According to DFT (r2SCAN), Sb substituting for Se (site 1 of 3) in a sheet of Hf2SSe3 (1 in 18) has a work function of 5.84 eV.
According to r2SCAN+SOC, Nb2Mo3 (P4/mmm) (remark: doubtful: it includes the strain energy of another functional's geometry) has a ΔEf of -0.12 eV per atom.
At the DFT (r2SCAN) level, a substitutional silicon impurity at the gallium site (Si(Ga)) (next to 12 Ga) in AgGa₇ (#225) (site fraction 1/28) shows a lattice parameter along the a axis of 8.241 Å, a ⟨dNN⟩ (dopant site, 12-fold coordination) of 2.870 Å and a ΔV/V (per-atom volumes) of -0.477 %.
At the HISS level, a LaY₄Al₂(101̄1) slab (#166) (film 9.0 angstroms in thickness) shows a calculated electronic band gap of 0.00 eV.